Calculated properties

With WC, we obtain for Cd2Cs2S4Sr (C2/m, No. 12) a volume per atom of 29.3 Å^3/atom.
With r²SCAN, we obtain for BaSiO3 (R-3m) (-1.5% uniaxial strain along [1-100]) a cell parameter a of 5.497 angstrom, a unit cell dimension c of 19.99 angstrom, a theoretical density of 6.036 g/cc, a mean nearest-neighbor separation of 1.999 angstrom, a shortest center-to-vertex distance in the Si coordination polyhedron of 1.788 angstrom and a first-shell Si bond distance (max.) of 1.865 angstrom. As measured, unstrained BaSiO3 (orthorhombic, P212121) has a density of 4.399 g/cm³ (298 K).
With MACE-MPA-0 (machine-learned potential), we obtain for AlGa3N2P2 (P3m1, No. 156) a frequency of the lowest Γ-point optical mode (negative values denote imaginary frequencies) of 65.18 cm⁻¹.
Calculations on La2NiTe (R-3m, No. 166) with HSE (remark: without LO-TO splitting) yield a highest phonon wavenumber at q = 0 (without LO–TO splitting) of 141 cm⁻¹.
Calculations on BiBr2H (P6_3/mmc, No. 194) with rVV10 (remark: without LO-TO splitting) yield a highest phonon wavenumber at q = 0 (without LO–TO splitting) of 729 cm⁻¹.
Calculations on H6Na3V (R-3, No. 148) with revTPSS yield a total magnetic moment per atom of 0.20 Bohr magnetons per atom.
Calculations on Al6RhZn2 (P-62m, No. 189) with GGA-PBEsol yield a volume per atom of 15.3 Å^3/atom.
Calculations on CoNb2Ru (P4/mmm, No. 123) with GGA-PBEsol yield a θ_D from the mean sound velocity of 317.6 K.
Calculations on rubidium azide (RbN3) (P4/mmm, No. 123) with GGA-PBEsol yield a hole eff. mass (directional harmonic avg.) of 2.089 m₀, a G_H of 6.07 GPa, a VRH-averaged elastic modulus E of 16.56 GPa, a C11 of 33.45 GPa and a C12 of 6.80 GPa.
With HSE, we obtain for Ba3CaTe4 (Cmmm, No. 65) a calculated minimum direct band gap of 2.292 eV.
Calculations on Zr2PdPt3Al2 (P3m1) (on the lattice of Zr2PdNi3Al2) with HSE yield a calculated energy gap of 0.00 eV.
Calculations on LuInB2O6 (R-3) with HSE yield a calculated energy gap of 5.69 eV.
Calculations on In3BP3Sb (Amm2) with RS-DDH yield a calculated energy gap of 0.76 eV.
With HSE06+D3, we obtain for ClF2La (R-3m, No. 166) a calculated energy gap of 7.32 eV.
Calculations on Ba4PPt (P2/m, No. 10) with rMGGAC yield a density of states N(E) averaged over approximately E_F ± 0.2 eV of 0.607 states/eV per atom.
Calculations on FeNb2 (P-3m1, No. 164) (constrained to the Nb2Ru lattice) with MACE-MPA-0 (machine-learned potential) (remark: without LO-TO splitting) yield a highest phonon wavenumber at q = 0 (without LO–TO splitting) of 222 cm⁻¹.